ordered In0.5Al0.5O (I-42d, No. 122) / HSE06 / heat of formation -2.06 eV atom⁻¹
SrNi2Ge2 (I4/mmm), (103) surface, no spin / GGA-PBE / WF 3.57 eV
BiCdSbO6 (P312) / r²SCAN / magnetic moment 0.00 μB/atom
Th2Os (P6/mmm) / r2SCAN+rVV10 / volume per atom 28.7 A^3/atom